DFT results

Task: estimate the rVV10 result for Pt3S2Se4 [P-3m1].
Answer: DOS near E_F (about ±0.2 eV) 0.222 states/eV per atom, polycrystalline shear modulus in the Voigt-Reuss-Hill approximation 31.62 GPa, Young's modulus E in the Hill approximation 78.81 GPa, C11 167.6 GPa, C12 54.47 GPa and C13 33.36 GPa

Task: estimate the LDA result for W2HfSi2C5 [P3m1].
Answer: DOS near E_F (about ±0.2 eV) 0.542 states/eV per atom

Task: estimate the HISS result for Hf₂Si₃C₄Ge [R3m, rhombohedral] (6 GPa).
Answer: DOS near E_F (about ±0.2 eV) 0.210 states/eV per atom

Task: estimate the HSE12 result for BaPt₂Al₂ [I4/mmm, tetragonal] (lattice fixed to that of BaPt₂Zn₂).
Answer: DOS near E_F (about ±0.2 eV) 0.429 states/eV per atom